Q: What does G₀W₀@r2SCAN give for tetragonal ZrAg2 (I4/mmm) (start: r²SCAN)?
A: The lifetime of electrons at 2 eV by G0W0 is 3.5 fs, the inelastic mean free path of electrons at 2 eV by G0W0 is 1.3 nm, the lifetime of holes at 2 eV by G0W0 is 5.8 fs, the inelastic mean free path of holes at 2 eV by G0W0 is 3.1 nm and the inelastic mean free path of electrons at 5 eV by G0W0 is 0.6 nm.

Task: estimate the DFT-PBEsol result for hexagonal YSc2Ti3B12 (P6/mmm).
Answer: phonon-limited resistivity at 300 K along the best direction 6.74 μΩ cm, ratio of the highest to the lowest resistivity by direction 1.50, phonon-limited resistivity at 77 K by Ziman's formula 0.24 μΩ cm, rise of the phonon-limited resistivity with temperature at 300 K 0.545 % per K, Drude lifetime of the electrons at 300 K 24.8 fs and plasma energy in PBEsol 5.10 eV

Q: What does DFT-r2SCAN give for orthorhombic ordered Sn0.3Ge0.5Si0.2O2 (Cmm2)?
A: The net magnetic moment is 0.00 μB/atom.

Q: What does DFT-r2SCAN give for monoclinic Pm2Si2O7 (10-1) (P21/c) (remark: 4f levels left out)?
A: The ionization energy is 5.82 eV.

Q: What does Meep, on r2SCAN give for YAlGe (Cmcm) (gap: HSE06)?
A: The mask's difference in best focus between two pitches is 11.9 nm and the contrast of the mask's dense lines is 91.7 %.

Task: estimate the DFT-HSE06 result for trigonal LiSiSe (P-3m1).
Answer: calculated band gap 1.18 eV

Q: What does DFT-r2SCAN give for trigonal Gd3O3N (P-31m)?
A: The shear modulus is 52 GPa and the Young's modulus is 136 GPa.

Task: estimate the DFT-r2SCAN result for LaAsSe (Pnma).
Answer: density 6.27 g/cm³, energy above competing phases 15 meV/atom, cohesive energy 4.89 eV/atom and states at Fermi level 0.00 per eV per atom

Q: What does DFT-r2SCAN give for Li2BeF4 (Cmcm)?
A: The net magnetic moment is 0.00 μB/atom.

Q: What does DFT-r2SCAN give for orthorhombic Pd4Si (Cmmm)?
A: The product of λ and the phonons' mean square energy in r2SCAN, with any correction for spin-orbit coupling is 72 meV² and the logarithmic mean energy of the phonons that couple in r2SCAN, with any correction for spin-orbit coupling is 15.3 meV.

Q: What does r2SCAN+DMFT at 600 K, paramagnetic, with an assumed rate for phonons give for monoclinic LiMn3Ge2Te6 (C2/m) (double counting: following, bands: r2scan, kelvin: 600)?
A: The paramagnet's resistivity at 600 K by DMFT is 237 μΩ cm and the paramagnet's Seebeck coefficient at 600 K by DMFT is 24 μV/K.

Q: What does DFT-HSE06 give for tetragonal ordered Mg0.5Zn0.5O (P-4m2)?
A: The volume is 11.9 Å³/atom.

Task: estimate the DFT-r2SCAN result for triclinic Mg5ZrTa2N8 (P-1).
Answer: formation energy -1.38 eV/atom

Task: estimate the DFT-r2SCAN result for the (102) surface of V2C (Pbcn).
Answer: work function 4.72 eV

Q: What does DFT-r2SCAN give for cubic RbBiO3 (Pm-3m)?
A: The shear modulus is 80 GPa and the Young's modulus is 191 GPa.

Task: estimate the r2SCAN+U result for rhombohedral CuFe2PtO4 (R-3m).
Answer: largest atomic moment 3.95 μB, magnetisation 0.00 T, size of the spin polarisation at Fermi level 0.00 % and lead of parallel spins over the best other order -15 meV per magnetic atom

Q: What does DFT-r2SCAN give for MgHgAs4 (F222)?
A: The formation energy is -0.18 eV/atom.

Task: estimate the DFT-r2SCAN result for cubic WPtBe4 (F-43m).
Answer: net magnetic moment 0.00 μB/atom

Task: estimate the DFT-HSE06 result for cubic Gd2W3O12 (P213) (remark: the magnetic order is undecided).
Answer: largest atomic moment 6.87 μB, magnetisation 0.00 T and lead of parallel spins over the best other order 0.0 meV per magnetic atom

Task: estimate the DFT-r2SCAN result for tetragonal CoTiN2 (I-42d).
Answer: density 4.90 g/cm³, energy above competing phases 140 meV/atom and cohesive energy 5.60 eV/atom

Task: estimate the DFT-r2SCAN result for Cu3Au-type Pd3Sn.
Answer: density 11.35 g/cm³, energy above competing phases -41 meV/atom, cohesive energy 4.39 eV/atom and states at Fermi level 0.21 per eV per atom

Task: estimate the r2SCAN+rVV10 result for hexagonal ordered Ga0.5Al0.5SiAs (P63mc).
Answer: hole mass in the heaviest direction 0.83 mₑ, holes' distance to the next band at their edge 0.00 eV, holes' least distance to the next band, among the states near their edge 0.00 eV and distance from the holes' edge to the other spin's 0.00 eV

Q: What does DFT-r2SCAN give for pseudobrookite Sc2TiO5 (remark: without LO-TO splitting)?
A: The highest zone-center phonon frequency is 782 cm-1.

Task: estimate the r2SCAN+U result for rhombohedral Nb4VO5 (R-3m).
Answer: volume 12.3 Å³/atom